Simulation summary

the gas-phase ion-pair formation e⁻ + TeH(iPr) → Te(iPr)⁺ + H⁻ + e⁻ | r2SCAN-D4//ωB97X-D3(BJ) (remark: not checked against measurements) | thermodynamic energy threshold E_thr at 0 K: 10.02 eV
reaction Ti(N(CH3)2)2* → Ti(N(CH3)2)* + N(CH3)2* on Al-terminated γ-TiAl(110) | r2SCAN+rVV10//rev-vdW-DF2 (remark: the same calculation in rev-vdW-DF2 missed its lab check; the energy of spin polarization is rev-vdW-DF2's; the slab's lower magnetic state isn't used) | activation energy from the adsorbed reactant: 1.25 eV
(0001) face of α-quartz (SiO2), originally adsorbate-free and capped by Si-O-Si bridges, with 3.5 × 10¹⁴ O atoms/cm² each replaced by 2 Cl, 1.44 nm² supercell | HSE06//r2SCAN+rVV10 (remark: a rebuilt layer, which a real surface needn't reach) | Ev of the slab's upper half relative to E_vac: -9.30 eV | LUMO energy of the top half of the slab with respect to the vacuum level: -1.57 eV
the reaction Cu(dmap)2(g) + 2 Al(CH3CH(CH2)CH3)3(g) → CuAl2(s) + Hdmap(g) + CH3N(CH3)CH2C(CH3)O(g) + 6 CH3C(CH2)CH3(g) + 3 H2(g), Hdmap: 1-dimethylamino-2-propanol, dmap: 1-dimethylamino-2-propoxide | ωB97M(2) with measured sublimation enthalpies and rev-vdW-DF2's formation energy of the solid (remark: the same calculation in ωB97M-V missed its lab check) | enthalpy of reaction at 298 K: 3.20 eV
breakdown of CHOH already adsorbed on ruthenium (0001) into CH* and OH* | rev-vdW-DF2 (remark: this method missed its lab check) | activation energy from the adsorbed reactant: 0.36 eV
a 6-atom Bi cluster on Si(111), with one H on each top Si atom, lowest form found, unreacted with the surface | rev-vdW-DF2 (remark: the same calculation in r2SCAN+rVV10 missed its lab check; rests on an intact structure that is metastable against reacting with the surface) | island binding energy per atom with respect to well-separated adatoms (> 0 if bound): 2.11 eV | adatom detachment energy (one atom, final state an isolated adatom): 2.60 eV
B-substituted wurtzite Al0.67Sc0.33N (16.7% cation-site substitution), (0001) layer under equibiaxial strain of -1%, one Al24Sc16B8N48 special quasi-random cell, domain-wall-free polarity inversion through the h-BN-like layered structure | LDA | spontaneous polarization Ps (half the switched charge along c): 106.3 μC/cm2
free pair of neutral silicon and tin atoms, lowest state found, V(r)/(Z_1Z_2e²/4πε_0r) | scalar-relativistic r2SCAN (remark: not checked against measurements) | φ(r = 2.2 Å): -0.000527
InGaZnO4 in the amorphous state, O atom (bonded to 1 In, 1 Ga and 1 Zn; to 2 In and 1 Zn without the defect; 1.52 Å from the defect) at interstitial H (charge -1; as a hydroxyl; nearest metals Zn at 2.4 Å, Ga at 2.5 Å, Ga at 2.5 Å, In at 2.7 Å and Zn at 3.2 Å) | LAK on r2SCAN geometries (remark: such values missed their lab check; a learned potential made the glass; metals trap two of the electrons, and in HSE06 such forms are almost never as stable as charge +1; includes a lasting rearrangement of the glass) | nuclear quadrupole coupling constant C_Q of ¹⁷O: 3.67 MHz
hexagonal copper(I) phosphide, structure optimized with r2SCAN | HSE06 | G/A (ballistic) across (0001): 0.0834 ×10¹⁵ S/m² | G/A (ballistic) across (10-10): 0.0895 ×10¹⁵ S/m² | G/A (ballistic) across (11-20): 0.0903 ×10¹⁵ S/m² | G/A (ballistic) across (10-11): 0.0880 ×10¹⁵ S/m²
anatase-phase TiO2 with 2 Dy substituted for Ti and 1 O atom removed in a cell of 8 formula units, energetically preferred among sampled configurations, mechanically free, P1 structure, axes a ≤ b of the anatase parent cell | r2SCAN+rVV10 (remark: this method missed its lab check; the anatase cell is probably only metastable; the anatase cell is partly reconstructed) | soft-mode frequency along the a axis: 430 cm-1 | b-axis soft-mode frequency: 122 cm-1 | wavenumber of the soft transverse optical phonon polarised along c: 240 cm-1 | soft-mode share of the a-axis lattice permittivity: 0.11 | relative weight of the soft mode in the phonon part of the permittivity (E ∥ b): 0.21 | relative weight of the soft mode in the phonon part of the permittivity (E ∥ c): 0.11
native oxide of tungsten, modeled as amorphous WO3 with 4.1 OH per nm², bis(ethylcyclopentadienyl)ruthenium adsorbed on a full inhibitor layer of (dimethylamino)trimethylsilane (bound by SiMe3(NMe2) + H* → SiC3H9* + C2H7N; 2.7 per nm²), less one molecule per cell,, surface cell area 1.46 nm² | transition-state theory on r2SCAN+rVV10 (remark: not checked against measurements; one patch of a glass that a learned potential made; with estimated vibrations) | Arrhenius activation energy Ea,des for desorption of the intact molecule, T = 250 °C: 0.78 eV | log10(A_des / s⁻¹) for molecular desorption at 250 °C: 18.2 | decadic logarithm of the molecular desorption rate constant in s⁻¹ at 150 °C: 8.9 | decadic logarithm of the molecular desorption rate constant in s⁻¹ at 250 °C: 10.7 | decadic logarithm of the molecular desorption rate constant in s⁻¹ at 350 °C: 11.9
free pair of neutral ruthenium and indium atoms, lowest-energy electronic solution found, head-on encounter, energy as ECM | scalar-relativistic CCSD(T) (remark: not checked against measurements) | minimum approach distance at an energy of 1 eV: 2.013 Å | minimum approach distance at an energy of 3 eV: 1.905 Å | minimum approach distance at an energy of 100 eV: 1.201 Å | minimum approach distance at an energy of 300 eV: 0.943 Å
gas-phase In(CH3)3 + SiCl4 ligand-exchange product complex before dissociation into In(CH3)2Cl and SiCl3CH3, calculated as a singlet | ωB97X-D3(BJ) | r(Si–C) for the bond made in the reaction: 1.83 Å | Si-C MBO (bond formed on reaction): 1.20
clean NiSi(010) surface (indexed in Pnma with b as the shortest axis), surface Ni atom (bonded to 4 Si, and to C of the adsorbate; 0.3 Å above the adsorbate-free surface's top heavy atom) beside intact adsorbed CO, adsorbate coverage of 0.89 per nm² | RPBE ΔSCF on r2SCAN+rVV10 geometries (remark: its lab check passed, but had no case like this; the thin slab distorts; the surface is metastable, as it has a lower form) | Ni 2p3/2 core-level shift with respect to the substrate line: -0.03 eV
gas-phase ion-pair formation e⁻ + GaMe(NEt2) → GaMe⁺ + NEt2⁻ + e⁻ | B2GP-PLYP-D3(BJ)//ωB97X-D3(BJ) (remark: not checked against measurements) | thermodynamic energy threshold E_thr at 0 K: 8.70 eV